Simulation summary

As2 P2 Si2 W1 (R3m), temperature: 300 by r²SCAN+rVV10 => lattice thermal conductivity along c at 300 K by the Boltzmann equation in r2SCAN 5.38 W/(m K)
ordered ZnSn0.5Si0.5P2 (I-4), temperature: 300 by r²SCAN+rVV10 => lattice thermal conductivity along c at 300 K by the Boltzmann equation in r2SCAN 27.30 W/(m K)
K2 S4 Si1 (P-1), temperature: 300 by r²SCAN => lattice thermal conductivity along c at 300 K by the Boltzmann equation in r2SCAN 0.66 W/(m K)
ordered Sn0.5Ge0.5Te (R3m), temperature: 300 by r²SCAN => lattice thermal conductivity along c at 300 K by the Boltzmann equation in r2SCAN 0.91 W/(m K)